DFT results

Q: What does DFT-PBE give for L10 NiCu (P4/mmm) (-2.4% (001) biaxial strain, out-of-plane dimension fixed) (remark: doubtful)?
A: The D(E) averaged from about 0.2 eV below to about 0.2 eV above E$_F$ is 1.040 states/eV per atom.

Task: estimate the TPSS result for Ta$_2$W$_3$N$_5$ (P$\bar{6}$m2) (biaxial ε$_∥$ = +0.8%, (0001) plane).
Answer: D(E) averaged from about 0.2 eV below to about 0.2 eV above E$_F$ 0.364 states/eV per atom

Task: estimate the optB86b-vdW result for BaHg (Pm$\bar{3}$m) (biaxial ε$_∥$ = +2%, (001) plane).
Answer: D(E) averaged from about 0.2 eV below to about 0.2 eV above E$_F$ 0.718 states/eV per atom, avg. Fermi velocity v$_F$ 6.510 10⁵ m/s and mean in-plane stress σ$_∥$ (positive = tensile) 1.070 GPa

Q: What does vdW-DF give for Hf$_2$TiSe$_6$ (R$\bar{3}$) (remark: doubtful)?
A: The D(E) averaged from about 0.2 eV below to about 0.2 eV above E$_F$ is 0.094 states/eV per atom.

Task: estimate the DFT-PBE result for Ti$_4$Al$_2$CN (P$\bar{3}$m1) (biaxial ε$_∥$ = -1%, (0001) plane).
Answer: D(E) averaged from about 0.2 eV below to about 0.2 eV above E$_F$ 0.449 states/eV per atom, strain energy 2.628 meV per atom and mean in-plane stress σ$_∥$ (positive = tensile) -3.142 GPa

Task: estimate the PBE+D3(BJ) result for AuTe2Cl (Cmcm) (uniaxially strained by +1% along [100]) (remark: doubtful).
Answer: D(E) averaged from about 0.2 eV below to about 0.2 eV above E$_F$ 0.123 states/eV per atom

Task: estimate the DFT-PBE result for Hf$_2$Ni$_2$Sn (P4/mbm) (under uniaxial strain of -0.5% in the [001] direction).
Answer: D(E) averaged from about 0.2 eV below to about 0.2 eV above E$_F$ 0.441 states/eV per atom, strain energy 0.168 meV per atom and uniaxial stress σ (positive in tension) -0.591 GPa

Task: estimate the DFT-PBE result for PdNi$_3$Sn$_2$Si$_2$ (Pm).
Answer: D(E) averaged from about 0.2 eV below to about 0.2 eV above E$_F$ 0.500 states/eV per atom

Task: estimate the DFT-PBEsol result for HfTa$_3$C$_4$ (C2/m).
Answer: D(E) averaged from about 0.2 eV below to about 0.2 eV above E$_F$ 0.284 states/eV per atom

Q: What does DFT-PBE give for HgPb$_2$ (I4/mcm) (fixed RhPb$_2$ cell)?
A: The D(E) averaged from about 0.2 eV below to about 0.2 eV above E$_F$ is 0.388 states/eV per atom.

Task: estimate the revTPSS result for Pb2GeSn (P3m1).
Answer: D(E) averaged from about 0.2 eV below to about 0.2 eV above E$_F$ 0.568 states/eV per atom and avg. Fermi velocity v$_F$ 7.541 10⁵ m/s

Task: estimate the AM05 result for alpha-molybdenum disilicide (I4/mmm) (biaxial ε$_∥$ = +1%, (110) plane).
Answer: D(E) averaged from about 0.2 eV below to about 0.2 eV above E$_F$ 0.092 states/eV per atom